1. Rb2TeS2F4 (space group C2/m): r²SCAN formation energy -1.8 eV per atom